Task: estimate the r²SCANh result for cesium mercury selenide (Cs2HgSe2) (#55).
Answer: formation energy -1.1 eV/atom